Calculated properties

optB88-vdW gives Hf5Ga3 in P63/mcm (-0.8% biaxial strain in the (0001) plane) an electronic DOS in a window of about ±0.4 eV centered on the Fermi energy of 0.707 states/eV per atom.
PBEsol gives Pu2SOF2 in P-4m2 (P-4m2-type order, 67% pairs of dissimilar atoms) (remark: doubtful) an electronic DOS in a window of about ±0.4 eV centered on the Fermi energy of 1.744 states/eV per atom and a spin polarization around the Fermi energy of 100 %.
rVV10 predicts that C8H6N2O2Te4 in P-1 (under biaxial strain of +2% in the (010) plane) has an electronic DOS in a window of about ±0.4 eV centered on the Fermi energy of 0.112 states/eV per atom, an E(ε) − E(0) of 0.926 meV atom⁻¹ and an average in-plane stress (σxx + σyy)/2 (tensile > 0) of 0.468 GPa.
PBEsol gives Sr3MnN3 in P63/m an electronic DOS in a window of about ±0.4 eV centered on the Fermi energy of 0.468 states/eV per atom, a spin polarization around the Fermi energy of 54.23 % and a max. atomic spin moment ms of 0.990 μ_B.
PBEsol predicts that Mo2Ru7Co3 in Pm (+2.25% shear deformation between [100] and [010]) has an electronic DOS in a window of about ±0.4 eV centered on the Fermi energy of 0.918 states/eV per atom, a spin polarization around the Fermi energy of -0.49 %, a max. atomic spin moment ms of 0.516 μ_B, an E(ε) − E(0) of 3.348 meV atom⁻¹ and a shear component of the stress tensor of 3.712 GPa.
LDA gives TaAlW2Mo2 in I4/mmm an electronic DOS in a window of about ±0.4 eV centered on the Fermi energy of 0.849 states/eV per atom.
rev-vdW-DF2 gives TaPt4S6Se4 in P3m1 an electronic DOS in a window of about ±0.4 eV centered on the Fermi energy of 0.261 states/eV per atom.
HSE06 predicts that Ru2BC in P-6m2 (remark: doubtful: the average over energy may be far from the value at the Fermi level itself, and can even change the other way) has an electronic DOS in a window of about ±0.4 eV centered on the Fermi energy of 0.246 states/eV per atom.
WC gives Ga3Al5N7P in P3m1 (+2.25% shear deformation between [1-100] and [0001]) an electronic DOS in a window of about ±0.4 eV centered on the Fermi energy of 0.062 states/eV per atom.
r²SCAN predicts that NiCo3Si8 in Cmmm has an electronic DOS in a window of about ±0.4 eV centered on the Fermi energy of 0.266 states/eV per atom.
LDA gives VNb2WSe8 in Pmm2 an electronic DOS in a window of about ±0.4 eV centered on the Fermi energy of 0.609 states/eV per atom and a max. atomic spin moment ms of 0.745 μ_B.
HSE06 predicts that Mn3FeCo2Ni6 in Pmm2 (constrained to the Mn3FePt2Ni6 lattice) has an electronic DOS in a window of about ±0.4 eV centered on the Fermi energy of 0.334 states/eV per atom, a spin polarization around the Fermi energy of -33.71 % and a max. atomic spin moment ms of 3.937 μ_B.